Simulation summary

PBEsol + Boltzmann transport gives hexagonal Cd$_2$Lu (P6/mmm) (remark: the same calculation in r2SCAN missed its lab check; the phonons aren't converged; the lattice has imaginary phonons at 295 K in one or more functionals) an electron mean free path λ along a at 295 K, from the ρλ product and the phonon-limited resistivity of 7.59 nm, a c-axis electron mean free path at 295 K, ρλ/ρ$_{ph}$ of 5.51 nm, an a-axis electron mean free path at 295 K (current-weighted average) of 8.11 nm and a current-weighted average electronic mean free path in the c direction at 295 K of 6.00 nm.
HSE06-D3(BJ)//r2SCAN+rVV10 gives the etch step *OH + *OH → *O + H2O(g) (H2O forming from OH and a neighbouring OH; once the site has reacted with 2 HF) on pristine α-Al$_2$O$_3$(0001) (cell area 1.37 nm²) (remark: not checked against measurements; other bonds change too; the initial surface may have a lower form) a ΔE of reaction to fully separated products, at the best site located of 2.20 eV.
DD-RSH-CAM predicts that a tin-on-yttrium substitution in C-type yttrium sesquioxide (site 8a, first coordination shell 6 × O, average site–O distance 2.28 Å) (remark: this method missed its lab check) has a highest stable charge state of 1 e.
DFT-LDA predicts that Ca-Hf co-doped wurtzite Al$_{0.75}$Sc$_{0.25}$N with 4.17% Ca and 4.17% Hf on the cation sites (cell and ions relaxed to zero stress, single Al$_{32}$Sc$_{12}$Hf$_2$Ca$_2$N$_{48}$ SQS cell) (remark: the same calculation in HSE06 missed its lab check) has a calculated energy band gap (counting any defect levels) of 2.96 eV.